Task: estimate the DFT-r2SCAN result for ordered MnCuSb0.5P0.5 (P4mm, tetragonal).
Answer: largest local moment 3.79 μB, magnetisation μ_0M 0.00 T, magnitude of the spin polarisation P at the Fermi energy 0.0 % and E(lowest non-FM order) − E(FM) -284.5 meV per magnetic atom

Task: estimate the PET-OMAD, anharmonic (SCPH), on a structure that the potential relaxed and DFT didn't result for K2PdTe2 (Immm, orthorhombic) (temperature: 300).
Answer: minimum static SCPH frequency in the supercell at 300 K with a machine-learning interatomic potential 11 1/cm, static frequency of the softest cell-doubling mode at 300 K (SCPH, machine-learned potential) 15 1/cm, anharmonicity measure σ^A at 300 K (SCPH, MLIP) 0.26, MLIP-based SCPH lattice vibrational free energy at 300 K -63.4 meV per atom and temperature above which the structure is dynamically stable by SCPH with a machine-learning interatomic potential 0.0 K

Task: estimate the r2SCAN+rVV10 result for Sr2Pb3F10 (R-3m, rhombohedral).
Answer: average volume per atom 16.6 Å³/atom

Task: estimate the DFT-PBE result for NiRh3As2 (P-4m2, tetragonal).
Answer: bulk modulus B 189 GPa